When La on Hf's site near the interface of monoclinic HfO2(001) on amorphous SiO2 (site bonded to 7 O atoms, 0.9 Å on the monoclinic HfO2 side of interface 2) is calculated with r2SCAN meta-GGA (remark: one site in one model; involves a charge at which the stack's own anions bond to each other; the same calculation in HSE06 missed its lab check), the CTL (+1/-1) relative to the m-HfO2 VBM is 0.69 eV.